| Compound | Space group | Case | Method | Remark | Result |
|---|---|---|---|---|---|
| α-GaN | - | In_Ga–Li_Ga, charge -1, spin 1/2, about Cs symmetry, nucleus: Ga with 4 N at 1.88 to 1.97 Å, 3.85 Å from the atom with the most spin, mean of 2 alike | PBEsol on HSE06 geometries | - | ⁶⁹Ga quadrupole coupling constant -18.7 MHz; local spin population from Voronoi analysis 0.000 electrons |
| beta-Ga2O3 | C2/m | Li on Ga's site next to S on O's site, charge +1, spin 1/2, on the Ga site with 4 O at a mean 1.84 Å and the O site with 3 Ga at a mean 1.91 Å, about C1 symmetry, nucleus: Ga with 4 O at 1.81 to 1.94 Å, 2.94 Å from the atom with the most spin | HSE06 | this charge is never the stable one | ⁶⁹Ga quadrupole coupling constant 46.9 MHz; asymmetry of the EFG tensor 0.71; local spin population from Voronoi analysis 0.003 electrons; atomic s spin population ρs (PAW sphere) 0.001 electrons; p-orbital spin population in the atom's PAW sphere 0.003 electrons; d-projected spin magnetization within the atom's PAW sphere 0.001 electrons |